Simulation summary

| formula | space group | case | theory | remark | result |
|---|---|---|---|---|---|
| hexagonal Zr<sub>6</sub>TiAs<sub>2</sub> | P-62m, no. 189 | - | r2SCAN | - | ΔE<sub>f</sub> -0.6 eV per atom |
| cubic YScRuPd | F-43m, no. 216 | - | r2SCAN | - | 4d orbital population per Pd atom (occupied states) 9.2; E<sub>F</sub>-referenced center of mass of the occupied Pd 4d partial DOS -3.63 eV |
| CaMnTi(PO4)3 | Cc | - | r2SCAN+U | - | depth of the opposite-spin VBM below the overall VBM 0.93 eV; energy of the other spin channel's band edge above the conduction band minimum 1.01 eV |
| tetragonal Zr<sub>2</sub>AuGa | P4/mmm, no. 123 | - | r2SCAN | - | calculated fundamental gap including spin–orbit effects 0.00 eV |
| Ca2MgNi4Ge3 | P-4m2 | - | r2SCAN | - | optical dielectric constant (real part, 633 nm) -8.2; imaginary part of the dielectric function at 633 nm 14 |
| monoclinic Ca<sub>2</sub>Au<sub>3</sub>Ga<sub>2</sub> | C2/m, no. 12 | - | r2SCAN | - | lightness in the CIE L*a*b* color space 83; colour parameter a* -1; b* 3; C*<sub>ab</sub> 3 |
| trigonal La<sub>2</sub>ScS<sub>3</sub> | P-3m1, no. 164 | - | r2SCAN | - | 5d-projected local density of states at the Fermi level per eV per lanthanum atom 0.74; 4f-projected local density of states at the Fermi level per eV per lanthanum atom 0.20; 3d-projected local density of states at the Fermi level per eV per scandium atom 0.93; 3p-projected local density of states at the Fermi level per eV per sulfur atom 0.063 |
| MgPt2Zn5 | Immm | - | r2SCAN | - | ratio of absorption cross-section to particle volume for a small sphere suspended in water at wavelengths of 400 to 700 nm 20 μm²/μm³; ratio of absorption cross-section to particle volume for a small sphere suspended in water at wavelengths of 700 to 1350 nm 3.7 μm²/μm³ |
| orthorhombic ordered In<sub>1.5</sub>Ga<sub>0.5</sub>Sn | Cmmm, no. 65 | - | r2SCAN | - | bandwidth of hyperbolic dispersion 0.00 eV; average interband contribution to Im(ε) in the 800–2500 nm range 60 |
| orthorhombic Sr<sub>2</sub>Pd<sub>3</sub> | Cmce, no. 64 | - | r2SCAN | - | volume 23 Å³/atom |
| CsSnI4 | Cmcm | 119Sn Mössbauer spectrum | r2SCAN+rVV10 | - | tin isomer shift referenced to SnO<sub>2</sub> or CaSnO<sub>3</sub> 2.57 mm/s; Sn quadrupole splitting -0.96 mm/s; tin electric field gradient (V<sub>zz</sub>) 11.5 ×10²¹ V/m²; tin electric field gradient (EFG) asymmetry parameter 0.07 |
| CaLa4N4 | I4/m | - | r2SCAN | metallic, and in good metals electrons carry most of the heat | bulk-to-shear modulus ratio 1.66; longitudinal elastic wave velocity (v<sub>l</sub>) 4.99 km s⁻¹; v<sub>t</sub> 2.89 km s⁻¹; average speed of sound 3.20 km s⁻¹; θ<sub>D</sub> 349 K; minimum lattice thermal conductivity κ<sub>min</sub> 0.80 W m⁻¹ K⁻¹ |